According to DFT (PBE), Cl2 La1 P2 Ta1 in R-3m, #166 (external pressure of 4 GPa) has a volume of 21.9 A^3/atom.

According to DFT (LDA), W3Re intermetallic in R-3m, #166 has an average DOS within approximately ±0.2 eV of the Fermi level of 0.708 states/eV per atom and a Fermi-surface average of vF of 6.698 10⁵ m/s.